Simulation summary

[HSE06 hybrid DFT] 4H-SiC [P63mc], F on C's site next to a vacancy of Si, 4H polytype, charge 0, spin 1/2, on the hexagonal site of C and the quasi-cubic site of Si, about C1 symmetry, nucleus: Si with 4 C at 1.83 to 1.90 Å, 1.83 Å from the atom with the most spin, the highest in isotropic coupling's size of 3 such (remark: the isotropic part lacks core polarization): principal ²⁹Si hyperfine value (smallest in size) = 30.9 MHz, principal ²⁹Si hyperfine value (middle in size) = 32.4 MHz, principal ²⁹Si hyperfine value (largest in size) = 34.5 MHz
[HSE06 hybrid DFT] α-quartz SiO2 [P3221], Ga on Si's site next to interstitial H, charge +1, spin 1/2, about C1 symmetry, nucleus: Si with 4 O at 1.58 to 1.70 Å, 1.7 Å from the atom with the most spin (remark: HSE06, which gave the structure, may spread the hole too far; the isotropic part lacks core polarization): principal ²⁹Si hyperfine value (smallest in size) = 28.7 MHz, principal ²⁹Si hyperfine value (middle in size) = 29.8 MHz, principal ²⁹Si hyperfine value (largest in size) = 31.2 MHz
[HSE06 hybrid DFT] diamond cubic Si [Fd-3m], interstitial Ge, charge +1, spin 1/2, about C3v symmetry, nucleus: Si with 4 Si at 2.35 to 2.41 Å, 2.97 Å from the atom with the most spin, mean of 3 alike (remark: this charge is never the stable one; probably depends on the cell's size; the isotropic part lacks core polarization): principal ²⁹Si hyperfine value (smallest in size) = -13.6 MHz, principal ²⁹Si hyperfine value (middle in size) = -13.8 MHz, principal ²⁹Si hyperfine value (largest in size) = -16.7 MHz
[HSE06 hybrid DFT] beta-N4Si3 [P6_3/m, hexagonal], magnesium incorporated on the silicon sublattice complexed with hydrogen at an interstitial site (Mg_Si–H_i), charge 0, spin 1/2, about Cs symmetry, nucleus: Si with 4 N at 1.73 to 1.74 Å, 3.33 Å from the atom with the most spin, mean of 2 alike (remark: the isotropic part lacks core polarization): principal ²⁹Si hyperfine value (smallest in size) = 2.53 MHz, principal ²⁹Si hyperfine value (middle in size) = 4.23 MHz, principal ²⁹Si hyperfine value (largest in size) = 4.41 MHz
[HSE06 hybrid DFT] sinoite (N2OSi2), antimony incorporated on the silicon sublattice (SbSi), charge 0, spin 1/2, about C1 symmetry, nucleus: Si with 1 O at 1.60 Å and 3 N at 1.69 to 1.75 Å, 3.07 Å from the atom with the most spin (remark: the isotropic part lacks core polarization): principal ²⁹Si hyperfine value (smallest in size) = 4.27 MHz, principal ²⁹Si hyperfine value (middle in size) = 7.91 MHz, principal ²⁹Si hyperfine value (largest in size) = 8.78 MHz
[HSE06 hybrid DFT] zinc-blende Si0.5Ge0.5, germanium self-interstitial (Ge_i), an ordered alloy, charge +1, spin 1/2, about Cs symmetry, nucleus: Si with 2 Si at 2.44 Å and 4 Ge at 2.47 to 2.62 Å, part of the defect and with the most spin (remark: this charge is never the stable one; the isotropic part lacks core polarization): principal ²⁹Si hyperfine value (smallest in size) = -72.5 MHz, principal ²⁹Si hyperfine value (middle in size) = -72.7 MHz, principal ²⁹Si hyperfine value (largest in size) = -184 MHz